Task: estimate the r²SCAN result for Rb4MgTi4Te9 [R3m].
Answer: highest magnetic moment on any atom 1.00 Bohr magnetons, magnetisation μ_0M 0.00 T, abs(P(E_F)) 99 % and ferromagnetic stabilization energy relative to the lowest competing magnetic order -6 meV per magnetic atom